| Formula | Symmetry | Functional | Hull distance [meV/atom] |
|---|---|---|---|
| V<sub>4</sub>W<sub>2</sub>Al<sub>3</sub> | P-1 | r2SCAN | 104 |